{"compound": "orthorhombic CV3", "space_group": "Pmmn, no. 59", "system": "(100)-oriented surface, 8.3 Å film", "method": "r2SCAN+D3(BJ)", "workfunction [eV]": 4.4}
{"compound": "tetragonal MgPd6W", "space_group": "P4/mmm, no. 123", "method": "r2SCAN-L", "DOS near EF (about ±0.4 eV) [states/eV per atom]": 0.447}
{"compound": "Mg3Pr", "space_group": "Fm-3m", "method": "PBEsol", "remark": "doubtful", "DOS near EF (about ±0.2 eV) [states/eV per atom]": 1.716, "Fermi-surface average of vF [10⁵ m/s]": 1.398, "spin polarization near the Fermi level [%]": 75.92}
{"compound": "orthorhombic Cr2V3W3", "space_group": "Immm, no. 71", "system": "(010)-oriented surface, 4.3 Å film", "method": "HSE06", "workfunction [eV]": 4.7}
{"compound": "trigonal Ni3PtSi5", "space_group": "P3m1, no. 156", "method": "HISS", "DOS near EF (about ±0.4 eV) [states/eV per atom]": 0.224}
{"compound": "orthorhombic GeNbTa4", "space_group": "Amm2, no. 38", "method": "PBEsol", "calculated band-gap energy [eV]": 0.0}
{"compound": "orthorhombic AgCeSi2", "space_group": "Cmcm, no. 63", "system": "(001)-oriented surface, 8.3 Å film", "method": "HSE03", "DOS near EF (about ±0.2 eV) [states/eV per atom]": 0.367, "spin polarization near the Fermi level [%]": -1.47, "max. atomic spin moment ms [μ_B]": 0.984}
{"compound": "rhombohedral Al8InSr5", "space_group": "R-3m, no. 166", "method": "r2SCAN", "lattice constant a [Å]": 5.888, "c [Å]": 35.99}